First-principles data

1. WSn3Te8 (P-6m2), on the lattice of WMo3Te8: rVV10 (remark: doubtful: differences from other cells or methods may come from unequal k-meshes, smearings or other settings) c44 15.32 GPa
2. NaBiZr2O6 (P4mm): PBE lowest ω_opt(Γ) (< 0 if imaginary) -52.81 cm^-1, mean clamped-ion dielectric constant 4.862, n_avg (long-wavelength limit, mean over directions) 2.205, ne − no -0.025
3. Li2NiV3O10 (Pm): PBE+U lattice parameter a 4.940 Å, unit-cell edge length b 3.480 Å, length of lattice vector c 11.96 Å, lattice parameter β (conventional cell) 94.70 degrees
4. Sn2GeSi (P-4m2), +1% biaxial strain in the (001) plane, other dimensions held: GFN1-xTB (tight binding) lowest ω_opt(Γ) (< 0 if imaginary) 30.49 cm^-1
5. Si2GeN4 (P21/m), +1% uniaxial strain along [100]: PBE (remark: doubtful: it includes the strain energy of another functional's geometry) strain energy per atom -1.802 meV/atom
6. zinc-blende gallium arsenide, +2% biaxial strain in the (001) plane: PBE theoretical density 4.897 g cm⁻³, nearest-neighbor distance averaged over all atoms 2.517 Å, shortest center-to-vertex distance in the As coordination polyhedron 2.517 Å, d_max from As to its first coordination shell 2.517 Å, strain perpendicular to the (001) plane -1.731 % [expt.: unstrained GaAs (zincblende, F-43m): density 5.3 g/cm³ (300 K)]
7. Hf11VO24 (Pmm2): CHGNet 0.3.0 (machine-learned potential) V/N 11.3 Å^3/atom
8. CuAu-ordered copper indium diselenide: PBEsol lowest ω_opt(Γ) (< 0 if imaginary) 50.49 cm^-1